We ran rev-vdW-DF2 on Co(CO) adsorbed on the Co(0001) surface (remark: this method missed its lab check) and found that its formation energy (against Co(s), CH4(g), H2O(g) and H2(g)) is 2.06 eV. We ran r2SCAN on interstitial O in amorphous InGaZnO4 (at a site where it rests at charge 0 as a peroxide ion, with O bonded to Zn at 1.95 Å, Zn at 2.06 Å, and O bonded to Ga at 1.90 Å, In at 2.32 Å, Fermi level at the conduction band minimum, against ½O2) (remark: a learned potential made the glass; not checked against measurements, and a related check on crystals missed; a single hole may be bound too weakly; one site in one model) and found that its formation energy (charge -1) is 0.45 eV. When atomic Ir adsorbed on Ir(111) precovered with 16.5 Si per nm² (1.03 nm² cell) is calculated with r2SCAN+rVV10//rev-vdW-DF2 (remark: the same calculation in rev-vdW-DF2 missed its lab check on clean surfaces; the surface itself rearranges; the layer has a lower arrangement that the search missed; the layer is metastable), the formation energy (against Ir(s)) is -0.86 eV and the change in adsorption energy from the clean surface (positive if weaker) is -2.80 eV. We ran optB88-vdW//rev-vdW-DF2 on CCHCCO adsorbed on Ru(10-11) (remark: the same calculation in rev-vdW-DF2 missed its lab check) and found that its formation energy (against CH4(g), H2O(g) and H2(g)) is 4.26 eV. When Al centre with 2 CH<sub>3</sub>CH(CH<sub>2</sub>)CH<sub>3</sub> groups adsorbed at the Al/Sc-terminated (111) face of Al<sub>3</sub>Sc is calculated with rev-vdW-DF2 (remark: this method missed its lab check), the formation energy (against Al(s), CH4(g) and H2(g)) is 3.76 eV. When O-precovered Rh(111) (9.9 O per nm²) with adsorbed OH (1.01 nm² cell) is calculated with optB88-vdW//rev-vdW-DF2 (remark: the same calculation in rev-vdW-DF2 missed its lab check on clean surfaces; the layer rearranges into a higher form than its reference, and a lower one may exist; the search may have missed a lower arrangement of the layer), the formation energy (against H2O(g) and H2(g)) is 0.81 eV and the change in adsorption energy from the clean surface (positive if weaker) is 0.86 eV. When MoO2(CH3)Br adsorbed on Mo(111) is calculated with RPBE//rev-vdW-DF2 (remark: the same calculation in rev-vdW-DF2 missed its lab check), the formation energy (against Mo(s), HBr(g), CH4(g), H2O(g) and H2(g)) is -3.23 eV. We ran optB88-vdW//rev-vdW-DF2 on Ir(cyclo[CCHCHCHCH])(C2H4)2 adsorbed on Si-terminated IrSi(011) (axes b < a < c) (remark: the same calculation in rev-vdW-DF2 missed its lab check) and found that its formation energy (against Ir(s), CH4(g) and H2(g)) is 8.55 eV. When an interstitial O2 molecule in amorphous In-Zn oxide (In:Zn = 1:5) (at a site beside a void where it rests at charge 0 as a triplet O2 molecule, with O bonded to no metal, and O bonded to Zn at 2.34 Å, Fermi level at the conduction band minimum, against O2 gas) is calculated with HSE06 (remark: a learned potential made the glass; not checked against measurements, and a related check on crystals missed; without dispersion; one site in one model; includes a lasting rearrangement of the glass), the formation energy (charge 0) is 1.40 eV, the formation energy (charge -1) is 0.29 eV and the formation energy (charge -2) is 0.72 eV. We ran rev-vdW-DF2 on COH adsorbed on W(110) (remark: this method missed its lab check) and found that its formation energy (against CH4(g), H2O(g) and H2(g)) is 0.67 eV. When one N atom replacing one O atom in amorphous In-Ga-Zn oxide (In:Ga:Zn atomic ratio 2:2:1) (at an O site originally bonded to Ga at 1.83 Å, Zn at 1.99 Å, In at 2.18 Å, Fermi level at the conduction band minimum, against ½N2 and ½O2) is calculated with HSE06 (relaxed in HSE06) (remark: a learned potential made the glass; not checked against measurements, and a related check on crystals missed; one site in one model), the formation energy (charge +1) is 5.70 eV, the formation energy (charge 0) is 4.82 eV and the formation energy (charge -1) is 4.05 eV. When Nb(cyclo[CCHCHCHCH])Cp adsorbed on Si-terminated NbSi2(10-12) is calculated with r2SCAN+rVV10//rev-vdW-DF2 (remark: the same calculation in rev-vdW-DF2 missed its lab check), the formation energy (against Nb(s), CH4(g) and H2(g)) is 10.31 eV. When one Cl atom replacing one O atom in amorphous In-Ga-Zn oxide (In:Ga:Zn atomic ratio 5:1:3) (at an O site originally bonded to In at 2.07 Å, Zn at 2.15 Å, In at 2.23 Å, In at 2.34 Å, Fermi level at the conduction band minimum, against ½Cl2 and ½O2) is calculated with r2SCAN (remark: a learned potential made the glass; not checked against measurements; one site in one model; may include the glass's own relaxation), the formation energy (charge +1) is 0.11 eV. When AlH(N(CH3)3) adsorbed on Al-terminated Al3Ti(110) is calculated with RPBE//rev-vdW-DF2 (remark: the same calculation in rev-vdW-DF2 missed its lab check), the formation energy (against Al(s), CH4(g), NH3(g) and H2(g)) is 2.84 eV. We ran optB88-vdW//rev-vdW-DF2 on SiClF<sub>2</sub> on Si-terminated Mo<sub>5</sub>Si<sub>3</sub>(110) (remark: the same calculation in rev-vdW-DF2 missed its lab check) and found that its formation energy (against HF(g), SiH4(g), HCl(g) and H2(g)) is -4.44 eV. When a vacancy of Zr in amorphous Zr61Ni39 (mean over sites) is calculated with r2SCAN (remark: not checked against measurements; a learned potential made the glass; only 2 sites gave a value; sites were chosen for an easy hop of the host's atom), the formation energy (against bulk Zr) is 2.94 eV. We ran HSE06 (relaxed in HSE06) on one F atom replacing one O atom in amorphous In-Ga-Zn oxide (In:Ga:Zn atomic ratio 4:2:3) (at an O site originally bonded to Zn at 1.92 Å, Zn at 1.99 Å, Zn at 2.00 Å, In at 2.17 Å, Fermi level at the conduction band minimum, against ½F2 and ½O2) (remark: a learned potential made the glass; not checked against measurements; one site in one model; the glass itself moved as HSE06 relaxed it) and found that its formation energy (charge +1) is -0.65 eV. We ran r2SCAN on F interstitial in amorphous In<sub>2</sub>O<sub>3</sub> (at a site where it rests at charge -1 as a fluoride ion, with F bonded to In at 2.29 Å, In at 2.31 Å, In at 2.35 Å, Fermi level at the conduction band minimum, against ½F2) (remark: a learned potential made the glass; not checked against measurements; one site in one model) and found that its formation energy (charge -1) is -3.01 eV. When interstitial oxygen in amorphous indium gallium zinc oxide (In:Ga:Zn = 5:1:6) (at a site where it rests at charge 0 as a peroxide ion, with O bonded to Ga at 1.88 Å, In at 2.37 Å, and O bonded to Zn at 2.01 Å, Zn at 2.12 Å, In at 2.36 Å, Fermi level at the conduction band minimum, against ½O2) is calculated with DD-PBE0 (remark: a learned potential made the glass; not checked against measurements, and a related check on crystals missed; one site in one model; includes a lasting rearrangement of the glass), the formation energy (charge -2) is -1.11 eV. We ran RPBE//rev-vdW-DF2 on cyclo[C(CH2CH3)(Si)CHCHCHCH] adsorbed on Ru/Si-terminated CsCl-type RuSi(110) (remark: the same calculation in rev-vdW-DF2 missed its lab check) and found that its formation energy (against CH4(g), SiH4(g) and H2(g)) is 8.54 eV. When oxygen vacancy (V_O) close to the interface between amorphous SiO<sub>2</sub> and amorphous InGaZnO<sub>4</sub> (model 2) (0.5 Å into the amorphous InGaZnO4 from interface 2, at a site bonded to 2 In + 1 Si, Fermi level at the VBM of amorphous InGaZnO4, against O2 molecules) is calculated with HSE06 (remark: one site in one model; not checked against measurements), the formation energy (charge +1) is 3.02 eV and the formation energy (charge 0) is 4.82 eV. We ran r2SCAN on V_Ru in a-Ru<sub>80</sub>P<sub>20</sub> (mean over sites) (remark: not checked against measurements; a learned potential made the glass; sites were chosen for an easy hop of the host's atom) and found that its formation energy (against bulk Ru) is 1.44 eV. When MoO<sub>2</sub>(HCl)NCl on β-Mo<sub>2</sub>N(001) with both Mo and N atoms in the terminating layer is calculated with RPBE//rev-vdW-DF2 (remark: the same calculation in rev-vdW-DF2 missed its lab check; some starts fell apart, so it may be short-lived), the formation energy (against Mo(s), HCl(g), NH3(g), H2O(g) and H2(g)) is -2.32 eV. We ran HISS on O vacancy near the amorphous Al<sub>2</sub>O<sub>3</sub>/amorphous SiO<sub>2</sub> interface (4.1 Å into the amorphous Al2O3 from interface 2, at a site bonded to 3 Al, Fermi level at the VBM of amorphous Al2O3, against O2 molecules) (remark: one site in one model; includes a wider rearrangement of the stack; not converged with the cell's size; an unsure charge correction; a lower structure may be missing; not checked against measurements) and found that its formation energy (charge +2) is -3.18 eV.